Calculations on Sc₃GaAl₂N₆ (No. 38) (-1.2% (100) biaxial strain) with PBEsol yield a directionally averaged hole effective mass (harmonic mean) of 0.404 m_e, an E_strain of 4.286 meV/atom and an average in-plane stress (tensile positive) of -4.770 GPa.
Calculations on cubic PbTiO3 (Pm-3m) with r2SCAN yield a directionally averaged hole effective mass (harmonic mean) of 0.449 m_e.
With PBEsol, we obtain for NaGeI₃ (No. 160) a directionally averaged hole effective mass (harmonic mean) of 0.084 m_e.
With r2SCAN, we obtain for InGa₃Al₂P₆ (No. 6) (uniaxial strain ∥ [010]: +0.5%) a directionally averaged hole effective mass (harmonic mean) of 0.408 m_e.